Within r²SCAN, Ta4CoBe (100) (P4/mcc) (nonmagnetic calculation) is found to have an E_vac − EF of 4.2 eV.
Within r²SCAN, MnCo3 (Pm-3m) is found to have a formation energy of 0.0 eV atom⁻¹.
Within HSE, Cu2MgGeSe4 (Pmn21) is found to have a calculated electronic band gap of 1.4 eV.
Within r²SCAN, an interstitial oxygen atom in Ti5Si2Sb (I4/mcm) is found to have a binding energy of an extra oxygen atom to the host lattice of 5.31 eV, a relaxation volume Ω_rel of an interstitial oxygen atom of 3.7 Å³ and a change in total magnetization of the cell upon insertion of one O atom of 0.00 μB.